Computed values

r2SCAN+D3(BJ) gives AgCuSc₄ (110) [P4/mmm] (4.6-Å-thick slab) a γ_surf of 1.40 J m-2.
HSE03 predicts that Au₃CoNi₂Sn₆ (100) [C2/m] (6.3-Å-thick slab) (remark: doubtful: it includes the strain energy of another functional's geometry) has a γ_surf of 1.13 J m-2.
WC predicts that Hf₃Zn₂ (110) [P4/mmm] (6.8-Å-thick slab) (remark: doubtful: it includes the strain energy of another functional's geometry) has a γ_surf of 2.13 J m-2.
DFT (LDA) gives the (100) surface of K2PtAs2 [Cmcm] (12.6 Å film) (remark: doubtful: it includes the strain energy of another functional's geometry) a γ_surf of 0.39 J m-2.
hybrid DFT (HSE06) predicts that the (001) surface of Na5InS4 [P21/m] (15.6 Å film) has a γ_surf of 0.30 J m-2.
PET-MAD-S 1.6 (machine-learned potential) gives the (010) surface of CaMg5Pt6 [Cmmm] (12.7 Å film) a γ_surf of 1.47 J m-2.
DFT-PBEsol gives the (010) surface of CaLaIrCu [Amm2] (10.1 Å film) a γ_surf of 1.23 J m-2.
rigid-ion Morse (force field) predicts that the (100) surface of ZrTiO4 [P-421m] (11.8 Å film) has a γ_surf of 2.12 J m-2.